DFT results

compound, symmetry, functional, remark, heat of formation [eV per atom], observed
RbSrFe₄As₄, C2/m, DFT-PBEsol, -, -0.41, -
AgIn3, P63/mmc, DFT-r2SCAN, -, 0.06, -
half-Heusler TiPtGe, F4̄3m, DFT-PBE, -, -0.87, -
HfTaTi2Si4, Pmmm, WC, doubtful: it includes the strain energy of another functional's geometry, -0.47, -
TaReSe4, P-6m2, PBE+D3(BJ), -, -0.48, -
AuAlCl₄, R3̄m, DFT-r2SCAN, doubtful: it includes the strain energy of another functional's geometry, -0.60, -
TiTaC₂, R3̄m, DFT-PBEsol, -, -0.85, -
ScVMnOs, F-43m, DFT-r2SCAN, doubtful, -0.25, -
InBa₂NbO₆, P4/mmm, SevenNet-0 (machine-learned potential), -, -2.54, -
NaIn, R-3m, MACE-MPA-0 (machine-learned potential), -, -0.07, -
Cs₂Mg₂SbBi, P4mm, PBE+D3(BJ), -, -0.63, -
Pb₂SbVO₆, Amm2, DFT (LDA), doubtful: it includes the strain energy of another functional's geometry, -1.80, -
Os₃Ga, Fm3̄m, PET-OMat-S (machine-learned potential), -, 0.45, -
GeSc₂Te₄, Cccm, PET-OMAD-S (machine-learned potential), -, -0.80, -
cobalt monoarsenide, P6₃/mmc, AM05, -, -0.24, CoAs (Pnma): formation enthalpy -0.295 eV/atom
TiSi₂O₆, C222, DFT-r2SCAN, -, -3.06, -
PbGeO2, Cmc21, rev-vdW-DF2, -, -1.23, -
Cr₃Si₄As₂, C222, PET-OMat-S (machine-learned potential), -, -0.02, -
NbMoN₂, P3̄m1, DFT-PBEsol, -, -0.89, -
NaCuO2, Cmc21, SevenNet-l3i5 (machine-learned potential), -, -0.95, -
NaPt3Al, P6/mmm, DFT-PBE, -, -0.58, -
KYCu₁₀, P6/mmm, DFT-PBE, doubtful: it includes the strain energy of another functional's geometry, 0.03, -
GeTiO₄, Cmmm, DFT-PBEsol, -, -2.46, -
CoZrH₃, Cmcm, rev-vdW-DF2, -, -0.43, -